Within DFT (LDA), the yttrium tin arsenide Y3SnAs4 (Pm-3m) is found to have a longitudinal wave velocity of the polycrystalline aggregate of 4.834 km s⁻¹, a transverse sound velocity v_t of the polycrystalline aggregate of 2.699 km s⁻¹ and a Debye temperature from elastic constants of 313.3 K.